Simulation summary

bare RuAl (110) substrate, surface Ru atom (bonded to 6 Al and 4 Ru, and to 2 C of the adsorbate; 0.2 Å above the adsorbate-free surface's top heavy atom) beside intact adsorbed CoCp2, surface concentration Γ = 1.00 nm⁻² | RPBE ΔSCF on r2SCAN+rVV10 geometries (remark: its lab check passed, but had no case like this; partly dissociated, with a bond stretched by over 18%; may be in another magnetic state; at best metastable, as a reacted form is lower) | core-level Ru 3d5/2 binding-energy shift (relative to the substrate's own line) 0.33 eV